Compound; Symmetry; System; Method; Remark; Result
Pt; Fm-3m; in shear on (110) along [1-10], other stresses relaxed; r2SCAN; "a lower, probably false magnetic state was set aside; past the first instability in r2SCAN"; "strain normal to the shear plane at 21% shear strain -3.6 %; strain normal to the shear plane at 22.8% shear strain -4.1 %; strain normal to the shear plane at 24.5% shear strain -4.6 %"
NbN; Fm-3m; in biaxial tension in (111), equal strains in the plane, free along its normal; r2SCAN; in r2SCAN the structure is unstable, or nearly so, even before it's strained; "ε⊥ at biaxial strain ε∥ = 12% -13.1 %; ε⊥ at biaxial strain ε∥ = 12.9% -14.5 %; ε⊥ at biaxial strain ε∥ = 14% -16.4 %; ε⊥ at biaxial strain ε∥ = 16% -23.9 %"
TiAl₃; I4/mmm, tetragonal; D0₂₂, ideal shear in the (001)[110] system, relaxed (other stresses zero); r2SCAN; -; "strain normal to the shear plane at 1.4% shear strain 0.0 %; strain normal to the shear plane at 3.5% shear strain 0.1 %; strain normal to the shear plane at 7% shear strain 0.4 %; strain normal to the shear plane at 10.5% shear strain 1.0 %; strain normal to the shear plane at 14% shear strain 1.7 %; strain normal to the shear plane at 17.5% shear strain 2.5 %"
BN; P6₃/mmc, hexagonal; hexagonal layered structure, (101̄0) plane sheared in [1̄21̄0], with the other stresses fully relaxed; r2SCAN+rVV10; past the first instability in r2SCAN+rVV10; "strain normal to the shear plane at 3.5% shear strain 0.1 %; strain normal to the shear plane at 7% shear strain 0.3 %; strain normal to the shear plane at 10.5% shear strain 0.6 %; strain normal to the shear plane at 14% shear strain 1.1 %; strain normal to the shear plane at 17.5% shear strain 1.6 %; strain normal to the shear plane at 21% shear strain 2.3 %"
Si; Fd3̄m, cubic; ordered alloy with nitrogen at a site fraction x = 1/16 on the silicon sublattice, charge-neutral Si₁₅N cell with R3m symmetry, sheared on the (111) plane in the [112̄] direction, remaining stresses relaxed to zero; r2SCAN; "the structure may change to another form before the highest stress; the cell distorts with no load, and only one orientation of that was followed"; "strain normal to the shear plane at 16.6% shear strain -1.3 %; strain normal to the shear plane at 20.1% shear strain -1.4 %; strain normal to the shear plane at 23.6% shear strain -1.5 %; strain normal to the shear plane at 27.1% shear strain -1.7 %; strain normal to the shear plane at 30.6% shear strain -2.0 %; strain normal to the shear plane at 34.1% shear strain -2.3 %"
SrF₂; Fm3̄m, cubic; fluorite, sheared on the (001) plane in the [100] direction, all other stresses relaxed to zero; r2SCAN; -; "strain normal to the shear plane at 21% shear strain 1.1 %; strain normal to the shear plane at 24.5% shear strain 1.7 %"